DFT results

Task: estimate the ωB97M-V//r²SCAN+rVV10 result for hexafluoroacetylacetone (enol) adsorbed on amorphous Si3N4 with 4.3 NH2 and 4.3 NH per nm² (associative (non-dissociative) adsorption at 0.86 nm⁻²) (remark: not checked against measurements; one small patch, and a learned potential made the glass; the surface is metastable, as it has a lower form; at best metastable, as a reacted form is lower in r2SCAN+rVV10).
Answer: adsorption energy E<sub>ads</sub> (negative = exothermic) -0.83 eV

Task: estimate the HSE06-D3//r²SCAN+rVV10 result for HCl on Si(111) whose top Si atoms each carry one Cl (associative (non-dissociative) adsorption at 0.87 nm⁻²) (remark: not checked against measurements).
Answer: adsorption energy E<sub>ads</sub> (negative = exothermic) -0.16 eV

Q: What does HSE06-D3//r²SCAN+rVV10 give for C<sub>2</sub>H<sub>6</sub> adsorbed on the hydroxylated (0001) surface of α-Al<sub>2</sub>O<sub>3</sub>, with 15.3 bridging OH groups per nm² (associative (non-dissociative) adsorption at 0.73 nm⁻²) (remark: not checked against measurements)?
A: The adsorption energy E<sub>ads</sub> (negative = exothermic) is -0.30 eV.

Q: What does RPBE-D3//r²SCAN+rVV10 give for N<sub>2</sub>H<sub>4</sub> on chlorinated monoclinic HfO<sub>2</sub>(-111) with 2.3 terminal and 6.9 bridging Cl per nm² (associative (non-dissociative) adsorption at 0.76 nm⁻²) (remark: not checked against measurements)?
A: The adsorption energy E<sub>ads</sub> (negative = exothermic) is -0.61 eV.

Task: estimate the rev-vdW-DF2//r²SCAN+rVV10 result for trimethylsiloxy-functionalized α-cristobalite SiO<sub>2</sub>(101) (2.4 OSiMe3 and 2.4 OH per nm²) with adsorbed BF<sub>3</sub> (associative (non-dissociative) adsorption at 0.61 nm⁻²) (remark: not checked against measurements; distant slab atoms move, so it may depend on the cell's size; one of several forms of this termination).
Answer: adsorption energy E<sub>ads</sub> (negative = exothermic) -0.46 eV

Task: estimate the rev-vdW-DF2 result for cyclo[CH2CH2CH2CHCH] adsorbed on Ni/Si-terminated NiSi(010) (axes b < a < c) (remark: this method missed its lab check).
Answer: E<sub>ads</sub> (negative if bound) -1.95 eV and E<sub>f</sub> (vs. CH<sub>4</sub>(g), H<sub>2</sub>(g)) 2.86 eV

Task: estimate the RPBE//rev-vdW-DF2 result for CH<sub>3</sub>CH(CH<sub>3</sub>)CH<sub>3</sub> on Al-terminated Al<sub>3</sub>Ti(110) (remark: the same calculation in rev-vdW-DF2 missed its lab check).
Answer: E<sub>ads</sub> (negative if bound) 0.15 eV and E<sub>f</sub> (vs. CH<sub>4</sub>(g), H<sub>2</sub>(g)) 2.51 eV

Q: What does optB88-vdW//rev-vdW-DF2 give for AlH<sub>2</sub>(N(CH<sub>3</sub>)<sub>2</sub>) adsorption on Al/Co-terminated CoAl(110) (remark: the same calculation in rev-vdW-DF2 missed its lab check)?
A: The E<sub>ads</sub> (negative if bound) is -3.39 eV and the formation energy (reference phases: Al(s), CH<sub>4</sub>(g), NH<sub>3</sub>(g), H<sub>2</sub>(g)) is -1.24 eV.

Task: estimate the optB88-vdW//rev-vdW-DF2 result for CH<sub>3</sub>C(CH<sub>2</sub>)OH/CoSi<sub>2</sub>(110) with mixed Co/Si termination (remark: the same calculation in rev-vdW-DF2 missed its lab check).
Answer: E<sub>ads</sub> (negative if bound) -1.38 eV and ΔE<sub>form</sub> with CH<sub>4</sub>, H<sub>2</sub>O and H<sub>2</sub> gases as the energy reference 1.94 eV

Q: What does rev-vdW-DF2//r²SCAN+rVV10 give for Cl2 adsorbed on bare GaN(10-10) (coverage 1.01 per nm², intact) (remark: not checked against measurements; at best metastable, as a reacted form is lower in r2SCAN+rVV10)?
A: The adsorption energy E<sub>ads</sub> (negative = exothermic) is -0.84 eV.

Task: estimate the ωB97M-V//r²SCAN+rVV10 result for NH<sub>2</sub>/InP(110), clean surface (associative (non-dissociative) adsorption at 0.68 nm⁻²) (remark: the same calculation in r2SCAN+rVV10 missed its lab check).
Answer: adsorption energy E<sub>ads</sub> (negative = exothermic) -1.67 eV

Task: estimate the r²SCAN+rVV10//rev-vdW-DF2 result for ZrBr3 adsorbed on Si-terminated ZrSi2(021) (axes c < a < b) (remark: the same calculation in rev-vdW-DF2 missed its lab check).
Answer: E<sub>ads</sub> (negative if bound) -3.59 eV and formation energy relative to Zr(s), HBr(g) and H<sub>2</sub>(g) -6.71 eV